compound, space group, system, theory, remark, result
"dried amorphous SiO2, with strained, exposed Si and 1.4 free OH per nm²", -, "O atom (bonded to H and C) of intact adsorbed HCOOH, coverage 0.69 per nm²", PBEsol ΔSCF on r2SCAN+rVV10 geometries, "not checked against measurements; one small patch, and a learned potential made the glass; the surface is metastable, as it has a lower form; at best metastable, as a reacted form is lower; less sure, as electrons probably drifted into a level that the hole pulls down", O 1s binding energy shift relative to O bonded to H and C in gas-phase HCOOH 1.71 eV
amorphous InGaZnO4, -, "O atom (of a hydroxyl; neighbours Ga at 1.95 Å (which has 4 O), In at 2.24 Å (6 O), In at 2.57 Å (5 O); H at 0.969 Å; 0.97 Å from the defect) at interstitial H (charge +1; as a hydroxyl; nearest metals Ga at 2.5 Å, In at 2.6 Å, In at 2.8 Å, Zn at 2.8 Å and Ga at 2.8 Å)", r2SCAN ΔSCF, "a learned potential made the glass; without the cell's charged background, about 0.2 eV higher per unit of positive charge", "EB(O 1s) − ⟨EB(O 1s, defect-free film)⟩ 1.87 eV"
HfZrO4, Pc, "interstitial O next to interstitial O, polar orthorhombic phase, Hf and Zr in alternate (001) planes, charge 0, on the O site with 2 Zr at 2.04 to 2.16 Å and 1 Hf at 2.13 Å, atom: O with 1 O at 1.46 Å, 2 Zr at 2.10 to 2.14 Å and 1 Hf at 2.66 Å, part of the defect", r2SCAN ΔSCF, such values missed their lab check, O 1s core-level binding energy shift relative to the average over O sites in the perfect crystal 2.29 eV; initial-state contribution to the O 1s core-level shift relative to the average over O sites in the perfect crystal 2.24 eV; final-state contribution to the O 1s core-level shift relative to the average over O sites in the perfect crystal 0.05 eV
"Si₃N₄ (amorphous, 4.3 NH₂ + 4.3 NH per nm²)", -, "O atom (in C2F3O2; bonded to C) of reacted CF3COOH (split into C2F3O2 (on Si) and H (on N)), at a coverage of 0.86/nm²", HSE06 ΔSCF on r2SCAN+rVV10 geometries, "not checked against measurements; one small patch, and a learned potential made the glass; the surface is metastable, as it has a lower form; other products may be lower; less sure, as electrons probably drifted into a level that the hole pulls down", ΔBE(O 1s) vs. O bonded to C in CF₃COOH(g) -2.38 eV